DFT results

Crystal  Case  Functional  Remark  Result
gaseous AlMe2(OSiH3)  -  PBE0-D3(BJ)  -  central-atom-to-ligand Al-C distance 1.946 angstrom; central-atom-to-ligand Al-O distance 1.695 angstrom; IAO partial charge of the central Al atom 1.29 e; q_Bader(Al), central atom 2.37 e
transition state for Al(CH₃)₃ + SiH₃OH → Al(OSiH₃)(CH₃)₂ + CH₄ in the gas phase  singlet path; second reactant: a molecular model of a lone silanol, in its smallest model; surface modeled: silica  ωB97X-D3(BJ)  -  interatomic distance R(Al-C) of the cleaving bond 2.11 angstrom; Mayer bond order of the scissile aluminum–carbon bond 0.71; interatomic distance R(H-O) of the cleaving bond 1.14 angstrom; Mayer bond order of the scissile hydrogen–oxygen bond 0.51; length of the developing aluminum–oxygen bond 1.91 angstrom; Mayer bond order between the bond-forming Al and O atoms 0.54
the reactant complex of the gas-phase ligand exchange Ir(CH2CHCH2)(CO)3 + AlH3 → IrH(CO)3 + AlH2(CH2CHCH2)  singlet  ωB97X-D3(BJ)  -  distance between the Al and C atoms that become bonded in the reaction 2.97 angstrom; Mayer bond order of the Al–C bond formed in the reaction 0.05
complex formed between Al(CH₃)₃ and SiH(NH₂)₃ in the gas phase before they react to yield AlH(CH₃)₂ and Si(CH₃)(NH₂)₃  singlet; second reactant: a molecular model of a hydride on nitride; surface modeled: silicon nitride  ωB97X-D3(BJ)  -  length of the Al–C bond that is cleaved in the reaction 1.98 angstrom; bond order (Mayer) of the Al–C bond broken on going from reactants to products 1.03; length of the Si–H bond that is cleaved in the reaction 1.48 angstrom; bond order (Mayer) of the Si–H bond broken on going from reactants to products 0.97; distance between the Al and H atoms that become bonded in the reaction 3.59 angstrom; Mayer bond order of the Al–H bond formed in the reaction 0.00
transition state of the gas-phase ligand exchange Ni(CH2CHCH2)Cp + AlCl3 → Ni(CH2CHCH2)Cl + AlCpCl2  singlet path, step 1 of 2  ωB97X-D3(BJ)  -  distance between the Al and C atoms that become bonded in the reaction 2.08 angstrom; Mayer bond order of the Al–C bond formed in the reaction 0.73
reaction intermediate of B(CH₃)₃ + AlH₃ → BH(CH₃)₂ + AlH₂(CH₃) (ligand exchange, gas phase)  singlet, with both the old and the new bonds  ωB97X-D3(BJ)  -  distance between the Al and C atoms that become bonded in the reaction 2.12 angstrom; Mayer bond order of the Al–C bond formed in the reaction 0.48
gaseous AlEt3(OMe2)  -  PBE0-D3(BJ)  -  central-atom-to-ligand Al-C distance 1.985 angstrom; central-atom-to-ligand Al-O distance 2.013 angstrom; IAO partial charge of the central Al atom 1.04 e; q_Bader(Al), central atom 2.35 e
gas-phase ligand exchange Ru(C2H5)Cp(CO)2 + AlH3 → RuH(C2H5)(CO)2 + AlH2Cp  -  ωB97X-D3(BJ)  -  new Al–C bond length in the second product 2.23 angstrom; Mayer bond order of the second product's new aluminum–carbon bond 1.88; Hirshfeld charge of the aluminum atom in the second product 0.40 e
reaction intermediate of In(CH₃)₃ + Al(CH₃)₂Cl → In(CH₃)₂Cl + Al(CH₃)₃ (ligand exchange, gas phase)  singlet, with both the old and the new bonds  ωB97X-D3(BJ)  -  distance between the Al and C atoms that become bonded in the reaction 2.11 angstrom; Mayer bond order of the Al–C bond formed in the reaction 0.68
product complex of the gas-phase reaction Al(CH3CH(CH3)O)(CH3)2 + SiH(NH2)3 → AlH(CH3CH(CH3)O)(CH3) + Si(CH3)(NH2)3  singlet; second reactant: a molecular model of a hydride on nitride; surface modeled: silicon nitride  ωB97X-D3(BJ)  -  length of the Al–C bond that is cleaved in the reaction 3.62 angstrom; bond order (Mayer) of the Al–C bond broken on going from reactants to products 0.00; length of the Si–H bond that is cleaved in the reaction 3.90 angstrom; bond order (Mayer) of the Si–H bond broken on going from reactants to products 0.00; distance between the Al and H atoms that become bonded in the reaction 1.61 angstrom; Mayer bond order of the Al–H bond formed in the reaction 0.98
Al(CH₃)₂Cl + SiH₃N(CH₃)₂ → Al(N(CH₃)₂)(CH₃)Cl + SiH₃CH₃ (ligand exchange, gas phase)  -  ωB97X-D3(BJ)  -  Al–C interatomic distance for the bond that reacts in the first reactant 1.94 angstrom; Mayer bond order in reactant 1 of the Al–C bond involved in the reaction 1.10; Al Hirshfeld charge (first reactant) 0.58 e; reacting Si-N bond distance in reactant 2 1.72 angstrom; Si-N Mayer BO (reacting bond, reactant 2) 1.11; Hirshfeld (stockholder) charge of silicon in the second reactant 0.34 e
gaseous Al(C2H5)2(dmap)  dmap: 1-dimethylamino-2-propoxide  PBE0-D3(BJ)  -  Al-C coordination bond length, from central Al to ligand C 1.975 angstrom; Al-N coordination bond length, from central Al to ligand N 2.077 angstrom; Al-O coordination bond length, from central Al to ligand O 1.758 angstrom; IAO partial charge of the central Al atom 1.14 e; net Bader charge on the Al center 2.39 e
reactant complex of the gas-phase ligand exchange WH2Cp2 + AlH3 → WH3Cp + AlH2Cp  singlet  ωB97X-D3(BJ)  -  distance between the Al and C atoms that become bonded in the reaction 2.90 angstrom; Mayer bond order of the Al–C bond formed in the reaction 0.05
the reactant complex of the gas-phase ligand exchange Ni(CH2CHCH2)Cp + AlCl3 → NiCpCl + Al(CH2CHCH2)Cl2  singlet  ωB97X-D3(BJ)  spin-contaminated  distance between the Al and C atoms that become bonded in the reaction 3.20 angstrom; Mayer bond order of the Al–C bond formed in the reaction 0.02
intermediate of the gas-phase ligand exchange Pt(MeCp)(CH3)3 + Al(CH3)2Cl → Pt(MeCp)(CH3)2Cl + Al(CH3)3  singlet, with both the old and the new bonds  ωB97X-D3(BJ)  -  distance between the Al and C atoms that become bonded in the reaction 2.09 angstrom; Mayer bond order of the Al–C bond formed in the reaction 0.73
reaction intermediate of Ga(CH₃)₃ + Al(C₂H₅)₃ → Ga(C₂H₅)(CH₃)₂ + Al(C₂H₅)₂(CH₃) (ligand exchange, gas phase)  singlet, with both the old and the new bonds  ωB97X-D3(BJ)  -  distance between the Al and C atoms that become bonded in the reaction 2.12 angstrom; Mayer bond order of the Al–C bond formed in the reaction 0.66
gas-phase ligand exchange Al(CH3CH(CH3)O)(CH3)2 + SiH3N(CH3)2 → Al(CH3CH(CH3)O)(N(CH3)2)(CH3) + SiH3CH3  -  ωB97X-D3(BJ)  -  Al–C interatomic distance for the bond that reacts in the first reactant 1.95 angstrom; Mayer bond order in reactant 1 of the Al–C bond involved in the reaction 1.08; Al Hirshfeld charge (first reactant) 0.61 e; reacting Si-N bond distance in reactant 2 1.72 angstrom; Si-N Mayer BO (reacting bond, reactant 2) 1.11; Hirshfeld (stockholder) charge of silicon in the second reactant 0.34 e
transition state for the gas-phase ligand-exchange reaction Rh(CH₂CHCH₂)₃ + AlH₃ → RhH(CH₂CHCH₂)₂ + AlH₂(CH₂CHCH₂)  singlet path, step 1 of 2  ωB97X-D3(BJ)  -  distance between the Al and C atoms that become bonded in the reaction 2.11 angstrom; Mayer bond order of the Al–C bond formed in the reaction 0.69
reactant complex (RC) for the ligand-exchange reaction Rh(CH₂CHCH₂)₃ + AlH₃ → RhH(CH₂CHCH₂)₂ + AlH₂(CH₂CHCH₂) in the gas phase  singlet  ωB97X-D3(BJ)  -  distance between the Al and C atoms that become bonded in the reaction 2.88 angstrom; Mayer bond order of the Al–C bond formed in the reaction 0.06
proton-transfer transition state of the gas-phase ligand exchange Al(CH₃)₃ + HN(CH₃)₂ → Al(N(CH₃)₂)(CH₃)₂ + CH₄  singlet path  ωB97X-D3(BJ)  -  interatomic distance R(Al-C) of the cleaving bond 2.19 angstrom; Mayer bond order of the scissile aluminum–carbon bond 0.57; interatomic distance R(H-N) of the cleaving bond 1.36 angstrom; Mayer bond order of the scissile hydrogen–nitrogen bond 0.34; length of the developing aluminum–nitrogen bond 1.92 angstrom; Mayer bond order between the bond-forming Al and N atoms 0.64
gas-phase reaction Al(CH3)3 + Si(O)(OSiH3)2 → Al(OSi(CH3)(OSiH3)2)(CH3)2  second reactant: a molecular model of a silanone, which is an Si=O; surface modeled: silica  ωB97X-D3(BJ)  -  Al–C interatomic distance for the bond that reacts in the first reactant 1.96 angstrom; Mayer bond order in reactant 1 of the Al–C bond involved in the reaction 1.05; Al Hirshfeld charge (first reactant) 0.59 e
reaction intermediate of AlH(CH₃)₂ + AlCl₃ → AlH(CH₃)Cl + Al(CH₃)Cl₂ (ligand exchange, gas phase)  singlet, with both the old and the new bonds  ωB97X-D3(BJ)  -  length of the Al–C bond that is cleaved in the reaction 2.16 angstrom; bond order (Mayer) of the Al–C bond broken on going from reactants to products 0.53; length of the Al–Cl bond that is cleaved in the reaction 2.23 angstrom; bond order (Mayer) of the Al–Cl bond broken on going from reactants to products 0.73; distance between the Al and Cl atoms that become bonded in the reaction 2.31 angstrom; Mayer bond order of the Al–Cl bond formed in the reaction 0.60
the gas-phase reaction Al(CH3)3 + SiF(OSiH3)3 → Al(CH3)2F + Si(CH3)(OSiH3)3  second reactant: a molecular model of a fluoride; surface modeled: silica  ωB97X-D3(BJ)  -  Al–C interatomic distance for the bond that reacts in the first reactant 1.96 angstrom; Mayer bond order in reactant 1 of the Al–C bond involved in the reaction 1.05; Al Hirshfeld charge (first reactant) 0.59 e; reacting Si-F bond distance in reactant 2 1.58 angstrom; Si-F Mayer BO (reacting bond, reactant 2) 1.22; net atomic charge of the reacting Si in reactant 2 by Hirshfeld partitioning 0.63 e
gaseous AlMe2⁻  singlet, anion of: dimethylaluminium  ωB97X-D3(BJ)  -  center–ligand internuclear distance R(Al–C) 2.049 angstrom; carbon–aluminum–carbon angle 97 deg